Calculated properties

Compound, System, Method, Remark, Result
"initially bare Ge(100), with buckled dimers (p(2×2)), after adsorbing 9.4 F per nm²", "removal of one surface atom as GeF4(g), 1.28 nm² cell", r2SCAN+rVV10, "not checked against measurements; a rebuilt layer, which a real surface needn't reach; an upper bound", "removal energy (at the easiest site found, with any ligands taken from the surface) 2.44 eV"
a-In–Ga–Zn–O with cation ratio In:Ga:Zn = 2:3:1, "Ga atom (neighbours O at 1.82, 1.84 and 1.84 Å; nearest metal Ga at 3.16 Å; 1.8 Å from the defect) with the most spin in its sphere at an O vacancy (charge +1; the missing O was bonded to 1 In and 2 Ga; nearest metals Ga at 1.8 Å, In at 2.1 Å, Ga at 2.6 Å, Ga at 3.4 Å and Ga at 3.7 Å)", r²SCAN, a learned potential made the glass; this form is never the stable one in HSE06, net s spin on the atom (in its PAW sphere) 0.049 electrons; net p spin on the atom (in its PAW sphere) 0.067 electrons; net d spin on the atom (in its PAW sphere) 0.010 electrons
clean monoclinic HfO₂(1̄11) surface, "C atom (in C3H9Si; bonded to 3 H and Si; one of 3 alike) of reacted SiMe3(NHSiMe3) (split into C3H9Si (on O) and C3H10NSi (on Hf)), adsorbate coverage of 0.76 per nm²", r2SCAN ΔSCF on r2SCAN+rVV10 geometries, "its lab check passed, but had no case like this; other products may be lower", "core-level C 1s binding energy (from the vacuum level of the adsorbate-free surface, calibrated to one measured line) 289.52 eV"
decomposition of adsorbed SiH₂N(C(CH₃)(NCH₃))(CH₃) to adsorbed SiHN(C(CH₃)(NCH₃))(CH₃) and an adsorbed hydrogen atom on the silicon-terminated (011) surface of IrSi (indexed with b < a < c), -, RPBE//rev-vdW-DF2, "the saddle has no imaginary mode on a rigid slab; the barrier may be too low, as DFT didn't follow the whole path", activation barrier from the adsorbed reactant 0.29 eV